A random mixed crystal of Sc<sub>x</sub>Mg<sub>1−x</sub>Pd<sub>3</sub> (x = 0.75) (Pm-3m) was studied in r2SCAN, where its volume equals 15.6 A^3/atom.

Within r2SCAN+rVV10 with HSE06 band edges, antisite Te on the Cd sublattice in BeCd<sub>3</sub>Te<sub>4</sub> (I-42m) (Wyckoff position 2a (0, 0, 0)) is found to have an emission bandwidth at 300 K for hole capture by a center of charge -1 of 0.46 eV.